First-principles data

When a surface O atom (bonded to H and 2 Al, and to Hf of the adsorbate; donating 2 H bonds to O; level with the adsorbate-free surface's top heavy atom; one of 3 alike) beside intact adsorbed HfCl4 on surface-hydroxylated (0001) α-Al2O3 (areal density of bridging OH = 15.3 nm⁻²) (at a coverage of 0.73/nm²) is calculated with r2SCAN on r2SCAN+rVV10 geometries, the ground-state Bader charge of O is -1.48 e, the Bader charge of O with the core hole (hole charge included) is -0.94 e and the initial-state ΔBE(O 1s) range across like atoms (max − min) is 0.30 eV.

When S on O's site next to S on O's site in alpha-quartz SiO2 (P3221) (charge 0) is calculated with r²SCAN, the Bader charge of one O atom 4.3 Å from the defect center is -1.61 e, the Bader charge of one O atom 4.8 Å from the defect center is -1.61 e and the Bader charge of one O atom 5.2 Å from the defect center is -1.62 e.

We ran r2SCAN on r2SCAN+rVV10 geometries on a surface O atom (bonded to 2 H and In; donating an H bond to Cl, donating an H bond to O; 0.3 Å above the adsorbate-free surface's top heavy atom) beside intact adsorbed HfCl4 on a-InGaZnO4 (6.9 OH/nm²) (at a coverage of 0.86/nm²) (remark: one small patch, and a learned potential made the glass; the surface is metastable, as it has a lower form; a bond of the surface opens) and found that its ground-state Bader charge of O is -1.34 e and its Bader charge of O with the core hole (hole charge included) is -0.85 e.

We ran r²SCAN on C on O's site next to Zr on Hf's site in monoclinic HfO2 (P21/c) (charge -2, on the O site with 4 Hf at 2.14 to 2.25 Å) and found that its Bader charge of one O atom 2.2 Å from the defect center is -1.29 e, its q_Bader(O) averaged over 2 atoms 2.3 Å from the defect center is -1.35 e, its q_Bader(Hf) averaged over 3 atoms 2.6 Å from the defect center is 2.51 e, its Bader charge of one O atom 2.6 Å from the defect center is -1.30 e, its Bader charge of one O atom 2.9 Å from the defect center is -1.36 e and its Bader charge of one O atom 3.1 Å from the defect center is -1.30 e.